the reaction Co(CO)3(NO)* → Co(CO)2(NO)* + CO* on Al/Co-terminated CoAl(110) precovered with 4.4 CO per nm² (0.91 nm² cell) was studied in RPBE//rev-vdW-DF2 (remark: no saddle was found on the path; the top lies below the separated reactants or products), where its barrier along the proposed path, relative to the adsorbed reactant equals -0.10 eV, its energy of the highest point on the proposed path relative to the gas-phase reactant equals -0.63 eV and its change in peak energy of the proposed reaction pathway from the clean surface, both referenced to the gas phase equals 0.46 eV. the Co impurity in a Σ3 [1-10](112) symmetric tilt boundary of FCC Cu (substituting for Cu, 1.6 solute atoms per nm²) was studied in r2SCAN meta-GGA (remark: the solute's site lies off the boundary plane), where its shortest Co-Cu contact equals 2.47 Å, its net Bader charge of the Co solute atom equals 0.22 e, its expansion normal to the boundary relative to the clean boundary equals 0.01 Å and its magnetic moment at the Co solute site equals 1.87 μB. An O atom (bonded to 1 Ga and 2 Zn; 3.00 Å from the defect) at an O vacancy holding one H (charge +1; as H on metal; the missing O was bonded to 1 Ga and 3 Zn; nearest metals Ga at 1.8 Å, Zn at 2.1 Å, Zn at 2.4 Å, Zn at 2.5 Å and In at 3.2 Å) in a-InGaZnO (In:Ga:Zn = 3:2:1) was studied in HSE06 on r²SCAN geometries (remark: such values missed their lab check; a learned potential made the glass), where its oxygen-17 quadrupolar coupling C_Q equals 4.46 MHz. Zr-substituted GaN (P63mc, Ga-site dopant fraction 1.39%, dopant density 6.1×10²⁰ cm⁻³) (periodic array of neutral dopants, at the undoped r2SCAN lattice, no spin-orbit coupling) was studied in TASK on r²SCAN geometries (remark: the same calculation in HSE06 missed its lab check), where its shift of the absorption onset to higher energy on filling the rigid bands of the undoped host with as many electrons equals 1.070 eV, its Drude effective mass of the dopant-free host with as many conduction electrons, modelled with rigid bands equals 0.363 m_0 and its unscreened intraband plasma energy ħω_p of the dopant-free host with the Fermi level rigidly shifted to the same electron density equals 1.52 eV. A suspended (11-20)-oriented film, 1.13 nm in thickness, of molybdenum monophosphide [P-6m2] (7 atomic layers, with 5.6 F atoms/nm² adsorbed in an ordered layer on the top face, 300 K, current along [1-100]) was studied in RPBE on rescaled r²SCAN geometries (remark: not checked against measurements; functionals differ widely on its moments; for the clean film: very sensitive to the Fermi level), where its fraction of the adsorbate-free film's ballistic conductance along the same lattice direction equals 0.947. Within HSE06 hybrid DFT, a vacant O site adjacent to Hf-site W in baddeleyite-type hafnium dioxide (on the O site with 3 Hf neighbours at a mean 2.08 Å, net spin 1 μB at charge +3 and 2 μB at charge +2) (remark: the spin is unsure; the pair isn't bound at some charges; such barriers missed their lab check, and real ones can be far lower) is found to have a classical activation energy for electron capture at charge +3, from the CC diagram of 0.87 eV and a non-radiative electron-capture barrier by Marcus theory, starting from charge state +3 of 0.74 eV. Within LAK with a full core hole on r²SCAN geometries, an O atom (neighbours Ga at 1.83 Å (which has 5 O), Zn at 2.09 Å (5 O), In at 2.10 Å (6 O)) in amorphous In-Ga-Zn oxide (In:Ga:Zn = 2:3:1) (defect-free, quenched sample 5, 1 eV broadening, energy scale calibrated to ZnO's measured peak) (remark: not checked against measurements; a learned potential made the glass) is found to have a σ_peak (O K-edge absorption, 1st of 4 peaks) of 0.99 Mb, an O K-edge absorption cross section at the 2nd of 4 peaks of 0.59 Mb, an O K-edge absorption cross section at the 3rd of 4 peaks of 0.62 Mb and a maximum cross-section of the 4th of 4 peaks in the O K-edge absorption spectrum of 0.38 Mb. The solute Mo on the (111) surface of Ir [Fm-3m] (unreconstructed, with the B step (close-packed, with a triangular microfacet), on the vicinal (332) surface with terraces 12.5 Å wide, one Mo per 8.1 Å of step, with Mo in place of a top-layer Ir atom in the terrace's middle) was studied in DFT (PBEsol), where its μ(Mo) equals 0.0 μB. Within r2SCAN meta-GGA, substitutional Te on the As site at the Ga-core undissociated 60° dislocation in gallium(III) arsenide [F-43m] (Burgers vector 1/2⟨110⟩, line along ⟨110⟩, glide plane (111), core structure: glide set, with a 5/7 ring and a single period, one defect per 16.0 Å of line) is found to have a nearest-neighbour distance of Te in the bulk, charge state +1 of 2.68 Å and a Löwdin charge of Te in the bulk, charge state +1 of 0.30 e. Within r²SCAN on HSE06 geometries, Si-site B adjacent to Si-site Al in beta-carborundum (3C polytype, charge -1, spin 1/2, about Cs symmetry, nucleus: B with 4 C at 1.69 to 1.86 Å, part of the defect, 1.69 Å from the atom with the most spin) (remark: in a test radical the isotropic part was over 25% off the all-electron value) is found to have an isotropic component of the boron-11 hyperfine interaction of -20.9 MHz and a ¹¹B anisotropic hyperfine constant b (A∥ = a + 2b) of 2.22 MHz. A surface Al atom (bonded to 3 N, and to Cl of the adsorbate; level with the adsorbate-free surface's top heavy atom; one of 2 alike) beside the adsorbed product of the step Si2Cl6 → SiCl3* + SiCl3* (SiCl3 = trichlorosilyl) on bare, unpassivated (10-10) AlN (coverage 1.08 per nm²) was studied in r²SCAN ΔSCF on r²SCAN+rVV10 geometries (remark: its lab check passed, but had no case like this; the product may have lower forms), where its Al 2p3/2 binding energy shift relative to the substrate peak equals 0.47 eV, its Al 2p3/2 core-level shift excluding final-state screening, relative to the same line of the substrate equals 0.38 eV and its final-state relaxation term in BE(Al 2p3/2) − BE(substrate Al 2p3/2) equals 0.09 eV. an interstitial Rh atom in organosilicate glass (SiCOH) with 25% CH2 bridges (charge +2, Fermi level at mid-gap, mean over cells' lowest sites) was studied in r²SCAN+rVV10 on r²SCAN geometries (remark: not checked against measurements; the glass is a bond-switching model), where its insertion energy relative to bulk Rh equals 6.87 eV and its solution energy relative to an isolated Rh atom equals 1.08 eV. OH on alpha-cristobalite SiO2(101) bearing 4.9 surface OCH3 groups per nm² (coverage 0.61 per nm², intact) was studied in r²SCAN+rVV10 (remark: not checked against measurements; at best metastable, as a reacted form is lower in r2SCAN+rVV10), where its E_ads (negative for stable adsorption) equals -0.31 eV. Within HSE06 hybrid DFT, an O vacancy near the interface of amorphous Al2O3 on ZnO(11-20) (4.2 Å into the amorphous Al2O3 from interface 2, at a site bonded to 3 Al) (remark: one site in one model; one charge is only metastable; not converged with the cell's size; a lower structure may be missing; this method missed its lab check) is found to have a trap energy ET − EV for the +2/0 transition, with respect to the a-Al2O3 valence band of 4.26 eV and an energy from the +2/0 transition level up to the amorphous Al2O3 CBM of 1.17 eV. The reaction HfCl3* + F* + HCl(g) → HfCl4* + HF(g) at a top Hf atom (originally bonded to 6 F) on HfF4(-111) facet (1.78 nm² cell) was studied in rev-vdW-DF2//r²SCAN+rVV10 (remark: not checked against measurements; a state may be metastable), where its reaction energy of ligand uptake equals 0.77 eV. [Ce(NO3)(H2O)8]³⁺(aq) ⇌ [Ce(NO3)(OH)(H2O)6]²⁺(aq) + H2O(aq) + H⁺(aq) (ligand, in any protonation state: nitrate) was studied in PBE0-D3(BJ)/SMD//B3LYP-D4 with no outer waters and a literature proton hydration energy (remark: the same calculation in ωB97M-V/SMD missed its lab check; the method's mean absolute error on like measurements is 4.1 log units), where its pK_a at 25 °C equals -11.5. the fourth transition state in the aqueous oxidation of the Si-H bond of SiF3-H by H2O2 with F⁻ (3 further explicit waters, etchant at 1 mol/L, its parts already together, multistep oxidation; at this point: Si-F forms and H transfer) was studied in B3LYP-D4/C-PCM, where its Si–H_LG distance (LG: leaving group) equals 1.481 Å, its abs(ν_imag) equals 185 cm^-1, its Si-F distance (forming bond) equals 2.241 Å and its angle θ between the incipient bond and the bond to the leaving group (LG) equals 81 degrees. A Ga atom (bonded to 4 O at 1.85 to 1.89 Å) in a-InGaZnO (In:Ga:Zn = 2:1:3) (defect-free, quenched sample 3) was studied in HSE06 on r²SCAN geometries (remark: such values missed their lab check; a learned potential made the glass), where its NQCC C_Q for Ga-71 equals -17.2 MHz. Within r²SCAN+rVV10 on rev-vdW-DF2 geometries, an ordered monolayer of the phosphonic acid C18H39O3P (R-PO(OH)2 → RPO3* + H2, R = octadecyl) on bare Al(111) (3.63 molecules per nm², 1 per cell) (remark: not checked against measurements; a thicker slab binds a little more weakly) is found to have a monolayer formation energy per molecule from the uncoated substrate and the vapor (negative values favorable) of -4.72 eV. Within r2SCAN meta-GGA, an O atom (bonded to 1 In and 3 Zn; 3.53 Å from the defect) at an O vacancy (charge +2; the missing O was bonded to 2 In and 1 Zn; nearest metals In at 2.4 Å, Zn at 2.6 Å, In at 2.8 Å, In at 3.0 Å and In at 3.1 Å) in a-In-Zn-O (cation ratio In:Zn = 2:1) (remark: not checked against measurements; a learned potential made the glass; without the cell's charged background, about 0.2 eV higher per unit of positive charge; with the core hole its sign may differ) is found to have an initial-state O 1s core-level binding energy shift relative to the O average in the defect-free film of 0.56 eV and a change in the atom's initial-state O 1s binding energy on introducing the defect of 0.06 eV. Within rev-vdW-DF2 on r²SCAN+rVV10 geometries, the reaction Ge-O + NH3 → Ge-NH2 + H-O of one molecule with one Ge-O bond in GeO2 in non-crystalline form (at one 1.76 Å bond picked as typical, with the attacked Ge bonded to O at 1.74, O at 1.75, O at 1.76 and O at 1.77 Å, and the leaving O to 2 Ge at an angle of 126° to the bond) (remark: barely checked against measurements; a learned potential made the glass; other bonds change too; probably about 0.2 eV too low, to judge by coupled cluster on molecules; the highest of 2 saddles; the attacked bond doesn't fully break; a higher saddle may lie on the way) is found to have a reaction barrier measured from the free molecule and the empty glass of 0.75 eV. Within r2SCAN meta-GGA, a Ga atom (bonded to 4 O; 3.07 Å from the defect) at an O vacancy with one H 2.0 Å away (charge -1; as H on metal; the missing O was bonded to 3 In; the metals nearest to the vacant site are In at 1.7 Å, In at 1.7 Å, In at 2.2 Å, Ga at 3.6 Å and Ga at 3.6 Å) in a-InGaZnO (In:Ga:Zn = 3:1:2) (remark: such values missed their lab check; a learned potential made the glass; metals trap two of the electrons, and in HSE06 such forms are almost never as stable as charge +1) is found to have a NQCC C_Q for Ga-71 of -12.1 MHz and a quadrupolar asymmetry of 0.37. Within r²SCAN+rVV10, the reaction Si-O + H2 → Si-H + H-O of one molecule with one Si-O bond in Zn2SiO4 in non-crystalline form (at one 1.68 Å bond picked as typical, with the attacked Si bonded to 4 O, and the leaving O to 1 Si and 3 Zn at angles of 87°, 108° and 108° to the bond) (remark: a learned potential made the glass; other bonds change too; reducing the cations instead may be far more favourable) is found to have a change in zero-point energy on reaction (from the free molecule and the empty glass) of 0.29 eV. Within r2SCAN meta-GGA, one oxygen atom introduced into the amorphous ZrB2 structure (mean over cells, without zero-point energy) (remark: not checked against measurements; a cell of the glass isn't fully settled; the settled glass's own saddles weren't calculated, which makes the barrier unsure; for H in metallic glasses such barriers are mostly above the measured ones; a learned potential made the glass) is found to have a permeation activation energy EP per atom relative to O2 gas in its triplet state of -1.32 eV. gas-phase H2O activation by CoCl2 through oxidative addition to yield CoH(OH)Cl2 was studied in ωB97M-V//ωB97X-D3(BJ) (remark: this method missed its lab check on activation energies), where its activation enthalpy at 298 K relative to the separated reactants on the doublet surface equals 277.6 kJ/mol. Al-site Zr in AlMo3 [Pm-3n] was studied in r2SCAN meta-GGA, where its net Bader charge of zirconium equals 1.19 e, its μ(Zr) equals 0 μB, its trace of the relaxation volume tensor equals 8.7 Å3 and its nearest Zr–Mo separation equals 2.82 Å. A Ga atom (neighbours O at 1.78, 1.83 and 1.88 Å; H at 2.08 Å; nearest metal In at 2.72 Å; 2.08 Å from the defect) at an O vacancy holding one H (charge 0; as H on metal; the missing O was bonded to 2 In and 1 Ga; nearest metals In at 2.0 Å, In at 2.1 Å, Ga at 2.2 Å, Ga at 3.4 Å and In at 3.5 Å) in InGaZnO4 (amorphous, quench rate = 270 K/ps) was studied in HSE06 on r²SCAN geometries (remark: not checked against measurements; a learned potential made the glass; the structure isn't a minimum in HSE06; this method's Ga and In couplings were 30 to 70% too small in two measured radicals; the isotropic part lacks core polarization; this form is never the stable one in HSE06), where its a_iso for ⁶⁹Ga equals 486 MHz, its principal ⁶⁹Ga hyperfine coupling constant of smallest magnitude equals 448 MHz, its principal ⁶⁹Ga hyperfine coupling constant of intermediate magnitude equals 454 MHz and its largest-magnitude ⁶⁹Ga A-tensor principal component equals 556 MHz. A Ga atom (bonded to 4 O at 1.82 to 1.94 Å) in a-InGaZnO (In:Ga:Zn = 5:1:6) (defect-free, quenched sample 5) was studied in r2SCAN meta-GGA (remark: such values missed their lab check; a learned potential made the glass), where its NQCC C_Q for Ga-71 equals 22.3 MHz and its quadrupolar asymmetry equals 0.46. Hf at the Σ13 (431)[-111] symmetric tilt grain boundary in bcc Mo (one solute atom per 1.01 nm²) was studied in RPBE (remark: only its sign in r2SCAN was checked against measurements), where its Rice-Wang ΔW_sep per solute, most favorable free-surface site on either side of the fracture (< 0 embrittling) equals 0.08 eV. Within r2SCAN meta-GGA, a N_3≡Sb configuration, Sb substituting for the dangling-bond Si, near the interface of Si3N4 on the polar GaN faces (1.0 Å into the amorphous Si3N4 from interface 2, the N face, (000-1), of GaN against Si3N4) (remark: one site in one model; one charge is only metastable; the same calculation in HSE06 missed its lab check) is found to have a (0/-1) charge transition level above the VBM of GaN of 3.60 eV, a (0/-2) charge transition level above the VBM of GaN of 3.55 eV and a (-1/-2) charge transition level above the VBM of GaN of 3.50 eV. an extra Ag atom in silicon-rich hydrogenated amorphous silicon nitride (SiN:H) with 13% H (charge 0, mean over cells' lowest sites) was studied in r2SCAN meta-GGA (remark: this method missed its lab check; the glass is a bond-switching model; the guest binds to a flaw of the glass in some cells), where its d_min(Ag–X), X = any neighbouring atom equals 2.08 Å. Within RPBE + harmonic transition-state theory on rescaled r²SCAN geometries and vibrations, F migration by the interstitial mechanism in Ta2AlC [P63/mmc] (in the fastest direction, within the (001) plane, under 1 bar of F2, as if the solution stayed dilute and no compound formed) (remark: not checked against measurements; one saddle of the network is mostly a move of host atoms, with an assumed prefactor; beyond the dilute limit, so only a formal value) is found to have a log10 permeability in atoms/(m·s) at 100 °C of 22.5, a log10 permeability in atoms/(m·s) at 400 °C of 20.5 and a log10 permeability in atoms/(m·s) at 800 °C of 19.7.